{"formula": "cubic LiRh2Sn", "sg": "Fm-3m", "xc": "GGA-PBEsol", "computed energy band gap [eV]": 0.00}
{"formula": "tetragonal Ba2TaSnO6", "sg": "P4/mmm", "case": "uniaxial strain ε = -0.75% along [110]", "xc": "r²SCAN+SOC", "computed energy band gap [eV]": 0.00}
{"formula": "monoclinic Pb2CdSn3S6", "sg": "C2/m", "xc": "ωB97X", "remark": "doubtful", "computed energy band gap [eV]": 5.08}
{"formula": "rhombohedral sodium trichlorostannate (NaSnCl3)", "sg": "R3c", "xc": "r²SCAN50", "computed energy band gap [eV]": 6.78}
{"formula": "tetragonal SiGe", "sg": "P-4m2", "xc": "HISS", "computed energy band gap [eV]": 1.19, "lab value": "Si0.5Ge0.5 (alloy, amorphous): optical gap = 1.45 eV (film, hydrogenated a-Si,Ge:H, about 50 at.% Ge, glow discharge, Tauc plot)"}
{"formula": "MgCd2Zn2S5", "sg": "Imm2", "case": "+0.5% biaxial strain in the (001) plane", "xc": "HSEsol", "computed energy band gap [eV]": 2.72}
{"formula": "orthorhombic Sc2CoPt3Ag2", "sg": "Fmmm", "xc": "r²SCAN+rVV10", "computed energy band gap [eV]": 0.00}
{"formula": "trigonal Na2La2SSe3", "sg": "P3m1", "xc": "r²SCAN", "computed energy band gap [eV]": 2.40}
{"formula": "tetragonal zirconium orthogermanate (ZrGeO4)", "sg": "I4_1/a", "case": "under biaxial strain of -0.8% in the (100) plane", "xc": "DFT-LDA", "computed energy band gap [eV]": 3.88}
{"formula": "hexagonal BaPtZn", "sg": "P6_3/mmc", "xc": "HSE12", "computed energy band gap [eV]": 0.00}
{"formula": "trigonal GeZr4S3Se7", "sg": "P3m1", "case": "fixed HfZr4S3Se7 cell", "xc": "vdW-DF2", "computed energy band gap [eV]": 0.00}
{"formula": "tetragonal Zr4NiCo", "sg": "I422", "xc": "PBEsol+DMFT", "computed energy band gap [eV]": 0.00}